r2SCAN run on tetragonal Ru3MnV4 (space group P4/mmm, #123) finished: 3d-projected electron count per V site in the occupied bands = 3.8, centre of gravity of the occupied V 3d states with respect to the Fermi energy = -2.57 eV, 3d-projected electron count per Mn site in the occupied bands = 5.8, centre of gravity of the occupied Mn 3d states with respect to the Fermi energy = -2.66 eV, 4d-projected electron count per Ru site in the occupied bands = 7.3, centre of gravity of the occupied Ru 4d states with respect to the Fermi energy = -3.53 eV
r2SCAN+rVV10 run on tetragonal Bi2Cd (space group I4_122, #98) finished: density of electronic states at εF = 0.075 per eV per atom
r2SCAN+rVV10 run on monoclinic C12H19NO7 (space group P2_1, #4) finished: nitrogen electric field gradient (Vzz) = -8.04 ×10²¹ V/m², N quadrupolar asymmetry parameter ηQ = 0.19, absolute value of the nuclear quadrupole coupling constant of nitrogen = 3.97 MHz, highest ν_NQR(N) = 3.17 MHz
r2SCAN+rVV10 run on KSc5Se8 (space group C2/m) finished: nearest-neighbour Sc–Se distance = 2.63 Å, nearest-neighbour K–Se distance = 3.54 Å
r2SCAN run on triclinic CrW3V3 (space group P-1, #2) finished: density of states at the Fermi energy including spin-orbit interaction = 0.70 per eV per atom, spin-orbit-corrected cohesive energy E_coh = 5.74 eV per atom
r2SCAN run on orthorhombic InZn2Au4 (space group Cmcm, #63) finished: zinc electric field gradient (Vzz) = -3.95 ×10²¹ V/m², Zn quadrupolar asymmetry parameter ηQ = 0.12, absolute value of the nuclear quadrupole coupling constant of zinc = 11.6 MHz, highest ν_NQR(Zn) = 3.48 MHz, indium electric field gradient (Vzz) = 19.1 ×10²¹ V/m², In quadrupolar asymmetry parameter ηQ = 0.32
r2SCAN run on tetragonal Rh2NiZr (space group P4/mmm, #123) finished: 4d-projected electron count per Zr site in the occupied bands = 3.0, centre of gravity of the occupied Zr 4d states with respect to the Fermi energy = -2.89 eV, 3d-projected electron count per Ni site in the occupied bands = 8.7, centre of gravity of the occupied Ni 3d states with respect to the Fermi energy = -1.75 eV, 4d-projected electron count per Rh site in the occupied bands = 8.3, centre of gravity of the occupied Rh 4d states with respect to the Fermi energy = -2.57 eV
r2SCAN run on tetragonal PdRu4Zr5 (space group P4/mmm, #123) finished: interband contribution to ε2 at 0.5 eV = 67, interband contribution to ε2 at 0.75 eV = 43, interband contribution to ε2 at 1 eV = 44, interband contribution to ε2 at 1.25 eV = 29, interband contribution to ε2 at 1.5 eV = 22, interband contribution to ε2 at 2 eV = 19
r2SCAN run on BaPdPtAl2 (space group P4/nmm) finished: orbital-resolved DOS at EF for Ba 5d (eV⁻¹ per Ba atom) = 0.60, orbital-resolved DOS at EF for Pd 4d (eV⁻¹ per Pd atom) = 0.21, orbital-resolved DOS at EF for Pt 5d (eV⁻¹ per Pt atom) = 0.27, orbital-resolved DOS at EF for Al 3p (eV⁻¹ per Al atom) = 0.65
r2SCAN run on rhombohedral UCd2PbO6 (space group R-3, #148) finished: electron DOS effective mass = 47 m_e, Nc at room temperature = 8e+21 per cm³, energy separation to the next conduction band = 0.45 eV, hole mass = 2.3 m_e, density of states effective mass of holes = 2.9 m_e, valence band effective density of states Nv at room temperature = 1.2e+20 per cm³
r2SCAN+rVV10 run on monoclinic C10H16Cl4CoN6O2 (space group C2/c, #15) finished: magnetic moment per atom = 0.08 μB per atom
r2SCAN run on tetragonal PtFe4Ti5 (space group P4/mmm, #123) finished: average interband contribution to Im(ε) in the 800–2500 nm range = 35
r2SCAN run on tetragonal Al2CuCr (space group P4/mmm, #123) finished: density of electronic states at εF = 0.46 per eV per atom
r2SCAN run on orthorhombic Zn6Ca5Ba (space group Cmmm, #65) finished: modulus of rigidity = 19.3 GPa, elastic modulus = 48.3 GPa, transverse contraction ratio = 0.25, ρ_calc = 3.89 g/cc, bulk modulus = 32.9 GPa, AU = 0.47
HSE06 run on triclinic TaMnO3F (space group P-1, #2) finished: highest Mn on-site moment magnitude within atom-centered spheres = 4.11 μB
r2SCAN+rVV10 run on monoclinic RhBa6N2Cl3 (space group C2/m, #12) finished: effective hole mass 9° away from the [10−1] direction = 1.4 m_e, effective hole mass 3° away from the [101] direction = 4.4 m_e, m*h,b = 5.9 m_e